DFT results

The reaction Ga(CH3)3(g) → Ga(CH3)2* + CH3* (dissociative adsorption; Ga(CH3)2 goes to the N atom and CH3 to the In atom) at two top atoms that face each other across a trough (bare In and bare N) on InN(10$\bar{1}$0) clean surface (in-plane supercell area 1.61 nm²) was studied in r2SCAN+rVV10, where its net Bader charge of the reacting In atom at the saddle point equals 1.52 e, its net Bader charge of the reacting N atom at the saddle point equals -1.53 e, its net Bader charge of the reacting Ga atom at the saddle point equals 1.38 e and its net Bader charge of the reacting C atom at the saddle point equals -0.47 e.
The band of the Si-O stretch of OH bonded to Si (one mode per cell) at the reacting site after the step Zr-O-H* + Hf(NMe2)4 → Zr-O-Hf(NMe2)3* + HNMe2 (earlier: ZrCl4 binds at O-H and loses Cl as HCl, then H2O replaces the grafted group's Cl with OH, releasing HCl (three times)) on low-cristobalite SiO$_2$(101) (single-silanol coverage: 4.9 nm⁻²) (1.6 nm² per periodic cell) was studied in rev-vdW-DF2 (remark: such values missed their lab check in r2SCAN+rVV10; the product may have lower forms), where its harmonic vibrational wavenumber ν̃ equals 963 cm⁻¹.
The band of the Si-O stretch of OH bonded to Si (mixed with the motion of the slab's own bonds; the lower in wavenumber of 2 such; 7 modes per cell) at the reacting site before the step O-H* + HfCl4 → O-HfCl3* + HCl on Si(111)–OH at 100% coverage of the Si atop sites (1.2 nm² per periodic cell) was studied in rev-vdW-DF2 (remark: an idealized termination), where its average length of the stretching bonds equals 1.688 Å.
the reaction Ru(acac)2(CO)2* → Ru(acac)2(CO)* + CO* on Ru(0001) precovered with 5.7 CO per nm² (1.59 nm² cell, acac: acetylacetonate) was studied in harmonic transition-state theory on optB88-vdW//rev-vdW-DF2 (remark: the same calculation in rev-vdW-DF2 missed its lab check on clean surfaces' barriers; any barrier to entering the layer is left out; may be too fast, as any rise to the separated fragments isn't counted), where its log₁₀ of the reaction probability per gas-surface collision at 300 °C, without blocking by the layer equals 0.0.